Formula; Case; Method; Remark; ¹¹⁵In quadrupolar coupling constant C_Q [MHz]; Quadrupole asymmetry parameter η
glassy InGaZnO4; "In atom (bonded to 5 O; to 6 O without the defect; 2.56 Å from the defect) at an O vacancy holding two H (charge 0; as two H on metals; the missing O was bonded to 3 In and 1 Ga; nearest metals Ga at 1.7 Å, In at 2.1 Å, In at 2.3 Å, In at 2.6 Å and Zn at 3.4 Å)"; r2SCAN; "such values missed their lab check, which had only other elements; a learned potential made the glass"; 144; 0.81